Calculated properties

ωB97M-V//r2SCAN+rVV10 with a CCSD(T) cluster correction gives the reaction O-SiMe2(NMe2)* + iPrOH → O-SiMe2(OiPr)* + HNMe2 (co-reactant's ligand exchange; following O-H* + SiMe2(NMe2)2 → O-SiMe2(NMe2)* + HNMe2; the grafted Si is bonded to one O of the surface) on OH-terminated α-cristobalite SiO2(101), 4.9 single SiOH/nm² (1.63 nm² supercell) (remark: r2SCAN+rVV10 missed its lab check on barriers; a higher saddle may lie on the way) an Ea from the adsorbed state of 1.41 eV, an apparent activation energy (TS relative to the separated reactants) of 0.50 eV and a barrier for the back reaction of the adsorbed products of 1.36 eV.